Simulation summary

Al2VO5 (space group C2/c) by DFT (r2SCAN) => largest atomic moment 0.78 μB, magnetisation 0.00 T, lead of parallel spins over the best other order -3 meV per magnetic atom
AgTaTeO<sub>6</sub> (space group Imma, orthorhombic) by hybrid DFT (HSE06) => calculated least direct gap 3.88 eV
MgZnO<sub>2</sub> (space group I4<sub>1</sub>/amd, tetragonal) by DFT (r2SCAN) => volume 10 Å³ per atom
Ba3LaAlGeO8 (space group Pc) by DFT (r2SCAN) => shear modulus 43 GPa, Young's modulus 110 GPa
CaCu5-type YCu<sub>5</sub> by DFT (r2SCAN) => density 7.74 g/cm³, energy above competing phases -34 meV/atom, cohesive energy 4.13 eV/atom, states at Fermi level 0.47 per eV per atom
MnCrSe<sub>2</sub> (space group C2/m, monoclinic) by DFT (r2SCAN) => shear modulus 31 GPa, Young's modulus 80 GPa
Ba2Ti2Fe2As4O (space group I4/mmm) by r2SCAN, with independent particles => film's extinction coefficient k at 365 nm 1.81, film's refractive index n at 365 nm 2.60
TiPdPb (space group F-43m, cubic), (3 1 1) face by DFT (r2SCAN) (remark: may be polar) => surface energy 1.4 J/m²
MgPdCu2AuBi (space group Cm) by DFT (PBEsol) => shear modulus 34 GPa, Young's modulus 94 GPa
Li3B3Te2O12 (space group Ia-3d), (100) surface by DFT (r2SCAN) => surface energy 1.1 J/m²
SrFe<sub>2</sub>O<sub>4</sub> (space group P2<sub>1</sub>, monoclinic), temperature: 300 by hybrid DFT (HSE06) (remark: without scattering by spins) => lattice thermal conductivity in its best direction at 300 K by the Boltzmann equation in HSE06 1.85 W/(m K), mean lattice thermal conductivity with one isotope of each element at 300 K by the Boltzmann equation in HSE06 1.64 W/(m K), lattice thermal conductivity along a at 300 K by the Boltzmann equation in HSE06 1.73 W/(m K), lattice thermal conductivity along b at 300 K by the Boltzmann equation in HSE06 1.47 W/(m K), lattice thermal conductivity along c at 300 K by the Boltzmann equation in HSE06 1.69 W/(m K)
AgTe<sub>2</sub> (space group P-3m1, trigonal), (10-10) face by r2SCAN+rVV10 => work function 4.6 eV